ScTaFeCo [P4mm] by PBEsol (remark: doubtful: it includes the strain energy of another functional's geometry) -> ΔHf -0.3 eV per atom
ZrRuBi [#189] by PBE (remark: doubtful: it includes the strain energy of another functional's geometry) -> ΔHf -0.1 eV per atom
GeSi2C2 [R3m] by rVV10 -> ΔHf 0.1 eV per atom
NbZr4N5 [#71] by SCAN (remark: doubtful: it includes the strain energy of another functional's geometry) -> ΔHf -1.8 eV per atom
hafnium orthosilicate [#65] by WC (remark: doubtful: it includes the strain energy of another functional's geometry) -> ΔHf -3.0 eV per atom [expt.: HfSiO4 (hafnon (zircon structure), I41/amd): formation enthalpy = -2050.6 kJ/mol (298 K, drop solution calorimetry)]
SrCdSn2 [#38] by PET-MAD-S 1.6 (machine-learned potential) -> ΔHf -0.3 eV per atom
Fe2Ge3Si [#42] by PET-OMat-S (machine-learned potential) -> ΔHf -0.1 eV per atom
K2AgNiF6 [#225] by PBE+U -> ΔHf -2.4 eV per atom
K2TaNbO6 [R3m] by PBE -> ΔHf -2.6 eV per atom
LaTiAl2O6 [#121] by SCAN (remark: doubtful: it includes the strain energy of another functional's geometry) -> ΔHf -3.3 eV per atom
LaInNi2O6 [R3] by WC (remark: doubtful: it includes the strain energy of another functional's geometry) -> ΔHf -1.7 eV per atom
PtFe2O4 [#74] by PBE+U -> ΔHf -1.3 eV per atom
Pb2GeSn [P3m1] by revPBE (remark: doubtful: it includes the strain energy of another functional's geometry) -> ΔHf 0.2 eV per atom
In2TeO [#166] by PBE -> ΔHf -0.4 eV per atom
K3CoF5 [#140] by PBE+U -> ΔHf -2.8 eV per atom
CrNbS4 [#187] by rVV10 (remark: doubtful) -> ΔHf -0.9 eV per atom